DFT (r2SCAN) predicts that ScZn2Sn (P4/mmm) has a nearest-neighbour Sc–Sn distance of 2.94 Å and a smallest zinc–zinc separation d_min of 2.94 Å. DFT (r2SCAN) predicts that hexagonal SrMg2Cu9 (P6_3/mmc) has a smallest copper–copper separation d_min of 2.45 Å, a nearest-neighbour Mg–Cu distance of 2.84 Å and a nearest-neighbour Sr–Cu distance of 2.92 Å. DFT (r2SCAN) predicts that tetragonal HfMn2Ni9 (P4/mmm) has a nearest-neighbour Mn–Ni distance of 2.50 Å, a smallest nickel–nickel separation d_min of 2.50 Å and a nearest-neighbour Hf–Ni distance of 2.55 Å. DFT (r2SCAN) predicts that tetragonal Nb6NiRu (I4/mmm) has a nearest-neighbour Nb–Ni distance of 2.76 Å, a nearest-neighbour Nb–Ru distance of 2.76 Å and a smallest niobium–niobium separation d_min of 2.81 Å. r2SCAN+rVV10 gives CsRbGeO2Se (C2/m) a nearest-neighbour Ge–O distance of 1.72 Å, a nearest-neighbour Ge–Se distance of 2.30 Å, a nearest-neighbour Rb–O distance of 2.81 Å and a nearest-neighbour Cs–O distance of 3.07 Å. DFT (r2SCAN) gives tetragonal La2Pd3InSi4 (P-4m2) a nearest-neighbour Pd–Si distance of 2.44 Å, a nearest-neighbour In–Si distance of 2.66 Å and a nearest-neighbour La–Si distance of 3.25 Å. r2SCAN+U gives FrNiAsO4 (R-3) a nearest-neighbour As–O distance of 1.67 Å, a nearest-neighbour Ni–O distance of 2.08 Å and a nearest-neighbour Fr–O distance of 2.98 Å. r2SCAN+U gives monoclinic BaGeMoO5 (C2/c) a nearest-neighbour Ge–O distance of 1.76 Å, a nearest-neighbour Mo–O distance of 1.92 Å and a nearest-neighbour Ba–O distance of 2.65 Å. r2SCAN+U gives Eu2CrO3 (Immm) a nearest-neighbour Cr–O distance of 1.94 Å and a nearest-neighbour Eu–O distance of 2.42 Å. DFT (r2SCAN) gives monoclinic ZnGa4Al2 (P2_1/m) a nearest-neighbour Zn–Ga distance of 2.50 Å, a smallest gallium–gallium separation d_min of 2.51 Å, a nearest-neighbour Ga–Al distance of 2.69 Å and a nearest-neighbour Zn–Al distance of 2.76 Å. r2SCAN+rVV10 predicts that monoclinic Ag2SbCl8 (C2/m) has a nearest-neighbour Sb–Cl distance of 2.40 Å and a nearest-neighbour Ag–Cl distance of 2.42 Å. DFT (r2SCAN) predicts that monoclinic FeNiPt3 (C2/c) has a nearest-neighbour Fe–Pt distance of 2.63 Å and a nearest-neighbour Ni–Pt distance of 2.63 Å.